[DFT-PBEsol] Sc2S3 (scandium sesquisulfide) (space group Fddd, orthorhombic), -0.8% strain applied along the [001] axis (remark: doubtful): CBM effective mass = 0.41 m_e
[r2SCAN+rVV10] ZrMo2SnSe8 (space group P2/m), at 1 GPa: volume = 22.6 Å3/atom
[WC] BaPd2Sb2 (space group I4/mmm), +3.6% uniaxial strain along [100]: average DOS within approximately ±0.2 eV of the Fermi level = 0.431 states/eV per atom
[optB88-vdW] Ti2SiSbTe2 (space group P-4m2, tetragonal), in the unit cell of Ti2SiAsTe2: average DOS within approximately ±0.2 eV of the Fermi level = 0.468 states/eV per atom